Simulation summary

r²SCAN+rVV10 predicts that a full inhibitor layer of butanoic acid (bound by nPrCOOH → C4H7O* + O* + ½ H2) on clean (110) facet of W (inhibitor coverage 4.0 nm⁻² (molecules), 1.48 nm² cell) (remark: the first product reacted further) has a maximum gap diameter in the layer after loss of its most weakly bound molecule of 3.6 angstrom, a vdW surface coverage fraction of 0.94, a maximum gap diameter, d_max of 1.8 angstrom and a mean top-atom height of the adsorbed molecules above the surface of 5.9 angstrom.

r²SCAN+rVV10 gives NMe3 adsorbed on Si(100)-(2×1), with one OH and one H on each dimer, and every OH on the same side of the row (not dissociated, surface concentration 0.85E14 cm-2) a deformation energy of the substrate of 0.26 eV, a ΔE_def of the adsorbate of 0.01 eV, an adsorbate-surface interaction energy E_int at the adsorbed geometry of -1.02 eV and a nonlocal vdW term of the adsorption energy of -0.23 eV.

RPBE predicts that the asymmetric 35.4° grain boundary (1 -4 1)/(-11 -4 5) (Σ27) in L12 Al3Li (remark: not checked against measurements) has a specific grain boundary energy of 0.58 J m⁻².

PBE0-D3(BJ)//ωB97X-D3(BJ) gives the gas-phase dissociative ionization e⁻ + GeMe2(NH2) → GeMe2⁺ + NH2 + 2 e⁻ (remark: not checked against measurements) a 0 K thermochemical limit for the reaction of 10.30 eV.

ωB97M-V//ωB97X-D3(BJ) predicts that the unimolecular decomposition SbFBr2⁻ → Br + SbFBr⁻ in vacuum (remark: not checked against measurements; a ground state's spin is unsure) has a 0 K dissociation energy of 2.97 eV.

r²SCAN+rVV10 predicts that Be-doped tetragonal (P42/nmc) Hf0.5Zr0.5O2 with Be on 3.12% of cation sites and compensating vacancies on 1.56% of O sites (film constrained in plane to the (111) net of the polar phase, biaxially strained by +2%, own lowest-energy orientation, alloy modeled by one Zr16Hf15BeO63 SQS) (remark: this method missed its lab check; the tetragonal cell is distorted, and is tetragonal only on average) has a ⟨ε^S⟩, static relative permittivity of 28.0, a static permittivity normal to the film at fixed strain, with its fourfold axis at about 55° to the film's normal of 24.9, an ε_min^S (static, smallest principal value) of 21.2, an intermediate principal static κ at fixed strain of 28.3 and a highest principal static k value at fixed strain of 34.6.

r²SCAN ΔSCF on r²SCAN+rVV10 geometries gives a C atom (in a molecule with no bond to the surface; bonded to 3 H and C; one of 3 alike) of intact adsorbed tBuCOOH on a-SiO2 (4.1 OH/nm²) (areal coverage of 0.69 per square nanometer) (remark: not checked against measurements; one small patch, and a learned potential made the glass; the surface is metastable, as it has a lower form) a core-level C 1s binding-energy shift (relative to C bonded to 3 H and C in gaseous tBuCOOH) of -0.58 eV, an initial-state part of the C 1s shift (relative to C bonded to 3 H and C in gaseous tBuCOOH) of 0.09 eV and a final-state (screening) part of the C 1s shift (relative to C bonded to 3 H and C in gaseous tBuCOOH) of -0.67 eV.

harmonic transition-state theory on optB88-vdW//rev-vdW-DF2 predicts that the reaction Ir(cyclo[C(CHCH3)CHCHCHCH])(cod)* → Ir(cod)* + cyclo[C(CHCH3)CHCHCHCH]* on Ir(211) (cod: 1,5-cyclooctadiene) (remark: the same calculation in rev-vdW-DF2 missed its lab check on barriers; the barrier may be far too high, as the path may not begin at the reactant's lowest pose) has a log10(k1/s⁻¹), forward step, T = 200 °C of 5.4, a log10(k1/s⁻¹), forward step, T = 300 °C of 6.7, a log10(k1/s⁻¹), forward step, T = 400 °C of 7.6 and a log10 of the backward rate constant in site⁻¹ s⁻¹ at 300 °C and unit coverages of -4.9.

transition-state theory on r²SCAN+rVV10 gives the reaction O-H* + Ru(PhEt)(Et-chd) → O-Ru(PhEt)(Et-chd·H)* (Ru(PhEt)(Et-chd) = (1-ethyl-1,4-cyclohexadiene)(ethylbenzene)ruthenium) on Cu2O(100) with 5.6 bridging OH per nm² (a model of copper's native oxide) (1.43 nm² cell, gas at 10 Pa) (remark: this method missed its lab check on sticking probabilities; a lower path may exist; crowded by its periodic images; the product can fall back, so it assumes a further step that takes 1 s) a log10 of the net rate per site in s⁻¹ at 150 °C, for this reaction in the absence of competing ones of -9.9, a log10 of the net rate per site in s⁻¹ at 250 °C, for this reaction in the absence of competing ones of -11.1, a log10 of the net rate per site in s⁻¹ at 350 °C, for this reaction in the absence of competing ones of -11.8 and a log10 of the net rate per site in s⁻¹ at 450 °C, for this reaction in the absence of competing ones of -12.4.

PBEsol gives Si substituting for Ni at the coincidence interface of NiAl(110) with Si-terminated 3C-SiC(111) (1.16 nm² of interface per solute atom, surface cell ratio 10:14, relative rotation 10.9°, residual SiC strain 1.4% / -0.6%) (remark: not checked against measurements; an idealized interface, with no sites tried inside the SiC) a lowest segregation energy, referenced to a substitutional site in bulk NiAl (negative values favour segregation) of -0.90 eV.

r2SCAN predicts that InGaZnO4 (space group R3m) doped with 3.1×10²¹ cm⁻³ Mg on 25% of the Zn sites (Ga and Zn on separate crystal planes, periodically arranged neutral dopants, cell fixed to the undoped r2SCAN one, spin-orbit interaction omitted) (remark: the same calculation in HSE06 missed its lab check) has a theoretical dopant-induced band-gap change ΔEg between host-derived band edges of 0.261 eV.

r²SCAN on HSE06 geometries predicts that an As substitutional on O in monoclinic zirconia (charge +2, spin 1/2, on the O site with 3 Zr at a mean 2.09 Å, about C1 symmetry, nucleus: O with 3 Zr at 2.10 to 2.23 Å and 1 As at 2.28 Å, 2.28 Å from the atom with the most spin) (remark: this charge is never the stable one) has a ∫(ρ↑ − ρ↓) dV over the atom's Voronoi cell of 0.059 electrons.

LAK on r²SCAN geometries predicts that a Ga atom (bonded to 4 O; to 5 O without the defect; 2.88 Å from the defect) at interstitial H (charge -1; as a hydroxyl; nearest metals Zn at 2.2 Å, Zn at 2.4 Å, In at 2.8 Å, Ga at 2.9 Å and Zn at 3.1 Å) in amorphous InGaZnO4 (remark: such values missed their lab check; a learned potential made the glass; metals trap two of the electrons, and in HSE06 such forms are almost never as stable as charge +1; includes a lasting rearrangement of the glass) has a ⁷¹Ga QCC (C_Q) of 5.7 MHz.

a collision-limit estimate on ωB97M-V//PBE0-D3(BJ) gives the gas-phase reaction Ru(EtCp)Et(CO)2 → RuEt(CO)2 + EtCp (remark: not checked against measurements; unsure, as CCSD(T) disagrees) a log₁₀ of the upper-bound high-pressure-limit rate coefficient in s⁻¹ at 200 °C of -19.1, a log₁₀ of the upper-bound high-pressure-limit rate coefficient in s⁻¹ at 300 °C of -12.1 and a log₁₀ of the upper-bound high-pressure-limit rate coefficient in s⁻¹ at 400 °C of -7.1.

transition-state theory on rev-vdW-DF2//r²SCAN+rVV10 predicts that the reaction OH* + Hacac → acac* + H2O (Hacac = acetylacetone (enol)) on amorphous TiO2 with 4.1 OH per nm² (1.46 nm² cell, gas at 10 Pa) (remark: this method missed its lab check on sticking probabilities; one patch of a glass that a learned potential made; with estimated vibrations) has an Arrhenius activation energy of the surface reaction starting from the adsorbed state at 250 °C of 0.05 eV, a log10 of the forward rate constant from the adsorbed state (s⁻¹) at 250 °C of 12.4, a base-10 logarithm of the reverse rate coefficient in s⁻¹ at 250 °C of 12.1 and a decadic logarithm of the reaction probability per incident molecule at 250 °C of -2.8.

r²SCAN+rVV10 predicts that the polar Pca2₁ phase of ZrO2 with 6.25 cat.% Mg and compensating vacancies on 3.12% of O sites ((001) thin film under +2% biaxial strain, one quasirandom Zr30Mg2O62 supercell) has an average Born effective charge of Mg of 2.28 e, an average Born effective charge of Zr of 5.29 e and an average Born effective charge of O of -2.63 e.